{"compound": "SnGeSi2O8", "space_group": "P-1", "method": "PBEsol", "longitudinal speed of sound in a polycrystal [km/s]": 8.854, "transverse speed of sound in a polycrystal [km/s]": 5.112, "elastic Debye temperature [K]": 805.5}
{"compound": "GeTiO3", "system": "two-dimensional (2D) nanosheet", "method": "HSE06", "ionization potential [eV]": 6.31}